Compound, Symmetry, System, Method, Result, measured
Th2S3-type O3Ti2, Pnma, -, r²SCAN, shear modulus of elasticity 162 GPa; E-modulus 403 GPa, "O3Ti2 (α-Al2O3 type, R-3c): shear modulus 93.92 GPa (300 K, Hill average of single-crystal constants, ultrasonic pulse)"
CMgZr3, Pm-3m, spin-orbit: if heavy, "phonons alone in r2SCAN, at 300 K", "phonon-limited electrical resistivity at 300 K 33.01 micro-ohm cm; r2SCAN electron mean free path at 300 K, including any spin-orbit correction 5.2 nm", -